Calculated properties

LAK on r2SCAN geometries gives a Ga atom (neighbours O at 1.85, 1.89, 1.95 and 2.03 Å; H at 1.74 Å; nearest metal Ga at 2.88 Å; 1.74 Å from the defect) at an O vacancy holding two H (charge 0; as two H on metals; the missing O was bonded to 2 In and 2 Ga; nearest metals Ga at 1.8 Å, In at 2.1 Å, Ga at 2.4 Å, In at 2.5 Å and In at 3.6 Å) in a-InGaZnO4 (cooling rate 270 K/ps) (remark: such values missed their lab check; a learned potential made the glass) a ⁷¹Ga NMR quadrupolar coupling parameter C_Q of -5.5 MHz and a η_Q of 0.84.